DFT results

## Ag4ScSn3Te8 (R-3m)
r2SCAN results
calculated density: 6.99 g/cm³
decomposition energy (negative if stable): 19 meV atom⁻¹
atomisation energy per atom: 3.08 eV/atom
Fermi-level density of states: 0.18 per eV per atom

## tetragonal LiSi$_3$Y$_4$ (I4/mcm)
r2SCAN results
shear modulus G: 43 GPa
modulus of elasticity in tension: 106 GPa